Computed values

Crystal, System, Method, Remark, Result
HfAl2O5 with an amorphous structure, "reaction Al-O + H2 → Al-H + H-O of one molecule with one Al-O bond, breaking one 1.8 Å bond, chosen for its low saddle-point energy, between an attacked Al with 4 O ligands and a leaving O linking 3 Al at 120° and 131° to the bond", r2SCAN+rVV10, "barely checked against measurements; a learned potential made the glass; other bonds change too; probably about 0.2 eV too low, to judge by coupled cluster on molecules; the search is unsure in glasses with a metal", E_a (from the molecule's lowest state next to the bond) 0.20 eV
(10-10)-oriented LaCl3 surface, "ligand transfer Cl* + Sn(acac)2 → acac* + SnCl(acac), which hands acac to a top La atom (originally bonded to 8 Cl), surface area of 1.96 nm² per cell", ωB97M-V//r2SCAN+rVV10, r2SCAN+rVV10 missed its lab check on barriers, "E_TS − E_intermediate 0.29 eV; apparent activation barrier relative to the separated reactants -1.24 eV; E_a,rev (from the adsorbed products) 0.40 eV"
uncovered Mo(110) surface, "reaction CoCp2 → Co(C5H5)* + C5H5* (dissociative adsorption), A = 1.12 nm² per surface cell", r2SCAN+rVV10, this method missed its lab check on barriers; a higher saddle may lie on the way; crowded by its periodic images; the saddle covers only a later part of the step; the saddle covers only part of the step, E_a (relative to an intermediate) 1.16 eV; relative energy of the transition state (zero = separated reactants) -3.42 eV; ΔE‡_rev 1.61 eV
fluorinated α-Al2O3(0001) with 15.3 F/nm², "ligand transfer F* + GaCl3 → Cl* + GaFCl2, which hands Cl to a top Al atom (originally bonded to 3 O and 3 F), surface area of 1.37 nm² per cell", r2SCAN+rVV10, this method missed its lab check on barriers; a surface atom is also pulled from its site, "activation energy E_a, referenced to the adsorbed state 2.10 eV; apparent activation barrier relative to the separated reactants 1.71 eV; E_a,rev (from the adsorbed products) 0.10 eV"
"OH-terminated α-cristobalite SiO2(101), 4.9 single SiOH/nm²", "reaction O-H* + CrO2Cl2 → O-CrO2Cl* + HCl (first ligand exchange), A = 1.63 nm² per surface cell", HSE06-D3(BJ)//r2SCAN+rVV10, r2SCAN+rVV10 missed its lab check on barriers, "E_a (relative to the adsorbed state) 0.71 eV; relative energy of the transition state (zero = separated reactants) 0.21 eV; activation energy of the reverse reaction starting from the adsorbed products 0.55 eV; E_a,overall incl. desorption (largest energy increase from any state to a later one) 0.71 eV"
clean Ge(001)-2×1, "reaction InCl3(g) → InCl2* + Cl* (dissociative adsorption; the two halves go to neighbouring atoms of two dimers in one row) at whichever two nearby dimer atoms give the lowest path (bare Ge and bare Ge), 2.56 nm² cell", RPBE//r2SCAN+rVV10, "r2SCAN+rVV10 missed its lab check on barriers; a lower path may exist; a state with two lone dangling bonds may have a lower, spin-polarized form; the saddle may be that of another motion", E_a (relative to the adsorbed state) 0.40 eV; relative energy of the transition state (zero = separated reactants) -1.20 eV
clean GaAs (110) facet, "reaction GaCl3(g) → GaCl2* + Cl* (dissociative adsorption; GaCl2 goes to the As atom and Cl to the Ga atom) at two bonded surface atoms (bare Ga and bare As), A = 1.35 nm² per surface cell", r2SCAN+rVV10, this method missed its lab check on barriers, E_a (relative to the adsorbed state) 0.82 eV; relative energy of the transition state (zero = separated reactants) -1.45 eV; ΔE‡_rev 0.30 eV
bare Cu(111), "reaction AlMe2* → AlMe* + Me* (further dissociation; following AlMe3 → AlMe2* + Me*; the grafted Al is bonded to three Cu of the surface), 0.88 nm² cell", rev-vdW-DF2//r2SCAN+rVV10, not checked against measurements, reaction barrier 0.59 eV; ΔE‡_rev 0.26 eV
bare anatase TiO2(101), "etch step CF3I(g) → CF3 (on 1 O and 1 Ti) + I (on 1 Ti) (CF3I breaking its C-I bond), 1.16 nm² cell", RPBE//r2SCAN+rVV10, not checked against measurements, "forward barrier from the adsorbed state 2.26 eV; transition state energy E_TS referenced to the free reactants 2.51 eV; backward activation energy E_a,b 2.55 eV; overall E_a (max. rise from any state to a later state) 2.51 eV"
β-Si3N4(0001) with 6.0 F and 6.0 NH per nm², "etch step (*N)SiF3 + HF(g) + HF(g) → *NH + HF(g) + SiF4(g) (HF breaking the last Si-N back bond, with a second HF as the proton's relay; once the site has reacted with 2 HF), 1.50 nm² cell", r2SCAN+rVV10, this method missed its lab check on barriers, forward barrier from the adsorbed state 1.20 eV; transition state energy E_TS referenced to the free reactants 0.27 eV; reverse barrier height measured from the adsorbed product state 1.73 eV
AlN(10-10) passivated with a single NH2 on every outermost Al and a single H on every outermost N, "etch step *Al + *NH2 + HCl(g) + H2O(g) → *Al-Cl + H2O(g) + NH3(g) (HCl turning NH2 into NH3, with H2O as the proton's relay), simulation cell of 0.93 nm²", RPBE//r2SCAN+rVV10, not checked against measurements; a higher saddle may lie on the way; the saddle covers only a later part of the step, "E_act (measured from the beginning of the reaction pathway) 1.28 eV; transition state energy E_TS referenced to the free reactants 0.07 eV; effective activation energy E_a,eff (largest rise from any state to any subsequent state, desorption included) 1.28 eV"
"(-111) surface of monoclinic HfO2, hydroxylated with 2.3 terminal and 2.3 bridging OH per nm²", "reaction OH* + tBuOH → OtBu* + H2O (surface group's replacement), in-plane supercell area of 1.31 nm²", r2SCAN+rVV10, not checked against measurements; a lower path may exist; the barrier may be largely the molecule's release from another site, "forward barrier from the adsorbed state 0.44 eV; transition state energy E_TS referenced to the non-interacting reactants -1.05 eV; E_a,rev (from adsorbed products) 0.02 eV; overall ΔE‡ including the desorption step (greatest rise from any state to any that follows it) 1.41 eV"